Sn4GeTe5 (I4), (100) surface, 4.9 Å film
functional: PET-OMat-S (machine-learned potential)
surface energy: 0.22 J/m2

tetragonal Y₅Cu₄Al(110) surface (P4/mmm, no. 123), 9.7 Å film
functional: PET-OMat-S (machine-learned potential)
surface energy: 0.89 J/m2

Pd13Ni2 (P-1), (010) surface, 12.6 Å film
functional: HISS
remark: doubtful: it includes the strain energy of another functional's geometry
surface energy: 1.43 J/m2

orthorhombic Ta₅WMo₆(001) surface (Immm, no. 71), 20.3 Å film
functional: PBEsol
surface energy: 3.05 J/m2

orthorhombic NbReS₂Te₂(110) surface (Imm2, no. 44), 15.3 Å film
functional: optPBE-vdW
remark: doubtful: it includes the strain energy of another functional's geometry
surface energy: 0.55 J/m2

tetragonal CaZn₂GaSi(100) surface (I4̄m2, no. 119), 8.0 Å film
functional: HSE06
remark: doubtful: it includes the strain energy of another functional's geometry
surface energy: 0.72 J/m2

hexagonal Ti₃Sn(101̄0) surface, 15.2 Å film
functional: BEEF-vdW
remark: doubtful: it includes the strain energy of another functional's geometry
surface energy: 1.59 J/m2

trigonal Cs₂TaBr₆(0001) surface (P3̄m1, no. 164), 12.5 Å film
functional: WC
surface energy: 0.05 J/m2

Nb2Au (P4/nmm), (100) surface, 8.4 Å film
functional: r2SCAN+rVV10
surface energy: 2.51 J/m2

tetragonal Sn₄PSe₃(100) surface (I4/mmm, no. 139), 8.7 Å film
functional: HSE06
remark: doubtful: it includes the strain energy of another functional's geometry
surface energy: 0.21 J/m2

monoclinic ZrTiN(001) surface (C2/m, no. 12), 4.9 Å film
functional: HSE06
remark: doubtful: it includes the strain energy of another functional's geometry
surface energy: 1.86 J/m2

cubic CaIrP(001) surface (P2₁3, no. 198), 12.3 Å film
functional: PET-MAD-S 1.6 (machine-learned potential)
surface energy: 1.42 J/m2

hexagonal Pd₆Ge₂As(101̄0) surface (P6̄2m, no. 189), 5.9 Å film
functional: HSE03
remark: doubtful: it includes the strain energy of another functional's geometry
surface energy: 1.35 J/m2

tetragonal Ag₇Cu₃(110) surface (P4/mmm, no. 123), 4.0 Å film
functional: optB88-vdW
remark: doubtful: it includes the strain energy of another functional's geometry
surface energy: 1.30 J/m2

orthorhombic AgSbS₂ (silver antimony disulfide) (Pnma, no. 62), (100) surface, 9.3 Å film
functional: PBEsol
surface energy: 0.35 J/m2

tetragonal Sc₄Rh₅In(101) surface (P4/mmm, no. 123), 12.6 Å film
functional: vdW-DF2
remark: doubtful: it includes the strain energy of another functional's geometry
surface energy: 1.76 J/m2

orthorhombic YPt₂Si(100) surface (Pnma, no. 62), 3.6 Å film
functional: LDA
remark: doubtful: it includes the strain energy of another functional's geometry
surface energy: 1.90 J/m2

HfCoSi (I4/mmm), (100) surface, 5.5 Å film
functional: MACE-MPA-0 (machine-learned potential)
surface energy: 2.31 J/m2

monoclinic FePdSb₄(001) surface (P2₁/c, no. 14), 12.8 Å film
functional: HSE06
remark: doubtful: it includes the strain energy of another functional's geometry
surface energy: 0.48 J/m2

tetragonal CuAl₅(101) surface (P4/mmm, no. 123), 10.9 Å film
functional: vdW-DF3-opt2
remark: doubtful: it includes the strain energy of another functional's geometry
surface energy: 1.16 J/m2

trigonal Cd₅ZnSe₆(101̄0) surface (P31m, no. 157), 6.4 Å film
functional: PBEsol
surface energy: 0.34 J/m2

CsAc2F7 (Cmmm), (100) surface, 11.6 Å film
functional: r2SCAN+SOC
remark: doubtful: it includes the strain energy of another functional's geometry
surface energy: 0.40 J/m2

orthorhombic IrRh(001) surface (Pmmn, no. 59), 10.8 Å film
functional: r2SCAN
surface energy: 2.59 J/m2

trigonal ScHf₂N₃(101̄0) surface (P3̄m1, no. 164), 13.7 Å film
functional: HSE06
remark: doubtful: it includes the strain energy of another functional's geometry
surface energy: 3.03 J/m2